First-principles data

cubic Cs$_{2}$ScTlCl$_{6}$ in Fm$\bar{3}$m by PET-OMat-S+D3(BJ) (machine-learned potential) -> V/N 33.7 A^3/atom
monoclinic TaNbO$_{5}$ in Pm, substitutional F on the O site (next to 2 Ta), on 1 of 20 sublattice sites by DFT-LDA (remark: doubtful: it includes the strain energy of another functional's geometry) -> ΔE$_{sub}$ -0.68 eV
tetragonal Ba$_{2}$CoMnO$_{5}$ in P4/mmm by GGA-PBE -> enthalpy of formation -1.96 eV/atom
(110)-oriented tetragonal ZrTiC$_{2}$ surface in P4/mmm, 9.1 Å thick by DFT-LDA (remark: doubtful: it includes the strain energy of another functional's geometry) -> surface energy per unit area 1.85 J m⁻²
rhombohedral chromium(III) fluoride (CrF$_{3}$) in R$\bar{3}$c by r2SCAN0 -> theoretical width of the largest electronic gap close to E$_{F}$ 6.378 eV, theoretical gap between the highest occupied and lowest unoccupied levels 6.378 eV, largest atomic spin magnetic moment 2.455 μB [expt.: ordered moment = 3 μB (rhombohedral VF3 type, for Cr, neutron diffraction)]
BiInSe3, Ga substituting for In in a sheet, under -0.8% of biaxial strain in its plane, 1 in 7 by DFT-LDA (remark: doubtful) -> IP 6.15 eV
(0001)-oriented rhombohedral ScInO$_{3}$ surface in R$\bar{3}$, 14.2 Å thick by r2SCAN+rVV10 -> IP 6.42 eV
rhombohedral KAgCu$_{6}$O$_{4}$ in R$\bar{3}$m by GGA-PBEsol (remark: doubtful) -> enthalpy of formation -0.45 eV/atom
monoclinic SnGeSeTe in Pm, atomically thin sheet, 2 ML by r2SCAN meta-GGA (remark: doubtful) -> IP 3.63 eV
Pt2SSe2Te in P3m1, sheet, 1 layer by DFT-LDA -> theoretical direct band gap 0.755 eV
(010)-oriented monoclinic KO$_{3}$Cl surface in P2$_{1}$/m, 5.6 Å thick by PBE0@PBE -> IP 8.37 eV
2H delafossite copper aluminum oxide, neutral O vacancy defect, 32-atom supercell, referenced to the pure elements by MACE-MPA-0 (machine-learned potential) -> energy of formation 6.07 eV